DFT results

crystal	system	method	remark	work function of the uncoated surface [eV]
adsorbate-free W(110) surface	ordered monolayer of the phosphonic acid C18H39O3P (R-PO(OH)2 → RPO3H* + ½ H2, R = octadecyl), surface density 4.72 molecules per nm², 1 in each cell	optB88-vdW on rev-vdW-DF2 geometries	not checked against measurements; noisy by about 0.05 eV	5.07
clean RuO2(110) surface	ordered monolayer of the amine C8H19N (R-NH2 → RNH2*, R = octyl), surface density 3.4 molecules per nm², 2 in each cell	BEEF-vdW on rev-vdW-DF2 geometries	not checked against measurements; r2SCAN+rVV10's magnetism here may be an artefact	5.79
bare Cu(110)	ordered monolayer of the phosphonic acid C6H7O3P (R-PO(OH)2 → RPO3H* + ½ H2, R = phenyl), 4.46 molecules per nm², 2 per cell	BEEF-vdW on rev-vdW-DF2 geometries	not checked against measurements	4.66
bare Pd(111)	ordered monolayer of the carboxylic acid C11H5F17O2 (R-COOH → RCOO* + ½ H2, R = 1H,1H,2H,2H-perfluorodecyl), 3.05 molecules per nm², 1 per cell	optB88-vdW on rev-vdW-DF2 geometries	not checked against measurements; r2SCAN+rVV10's magnetism here may be an artefact; noisy by about 0.05 eV	5.59
adsorbate-free Ti(0001) surface	ordered monolayer of the amine C6H7N (R-NH2 → RNH2*, R = phenyl), surface density 3.37 molecules per nm², 1 in each cell	r²SCAN+rVV10 on rev-vdW-DF2 geometries	not checked against measurements; r2SCAN+rVV10's magnetism here may be an artefact	4.63
bare WC(0001), ending in W	ordered monolayer of the thiol C6H6S (R-SH → RS* + ½ H2, R = phenyl), 3.42 molecules per nm², 1 per cell	r²SCAN+rVV10 on rev-vdW-DF2 geometries	not checked against measurements	5.14